According to r2SCAN+D3(BJ)-ATM, CdZnTe2 in P-4m2 has a lowest ω_opt(Γ) (< 0 if imaginary) of 43.67 1/cm.
At the SevenNet-0 (machine-learned potential) level, Co2NiSi6 in P-3m1 (-3.6% biaxial strain in the (0001) plane, other dimensions held) shows a lowest ω_opt(Γ) (< 0 if imaginary) of 66.84 1/cm.
At the Stillinger-Weber (force field) level, Hg2SeTe in P3m1 (+3% uniaxial strain along [11-20]) shows a lowest ω_opt(Γ) (< 0 if imaginary) of 40.68 1/cm.
At the LDA level, YScAlN3 in P3m1 (+2.4% uniaxial strain along [1-100]) shows a lowest ω_opt(Γ) (< 0 if imaginary) of 143.0 1/cm.
According to GGA-PBE, HgGa2S4 in I-4 (on the lattice of HgGa2Se4) has a lowest ω_opt(Γ) (< 0 if imaginary) of 40.06 1/cm.
According to PW91, ZnGeN2 in R3m (+1.6% biaxial strain in the (0001) plane) has a lowest ω_opt(Γ) (< 0 if imaginary) of 122.3 1/cm.
At the LDA level, SrNbO3 in Pm-3m (on the lattice of SrTiO3) (remark: doubtful) shows a lowest ω_opt(Γ) (< 0 if imaginary) of 139.8 1/cm.
At the PET-MAD-S 1.6 (machine-learned potential) level, K2CdF2Cl2 in I4/mmm shows a lowest ω_opt(Γ) (< 0 if imaginary) of -57.67 1/cm.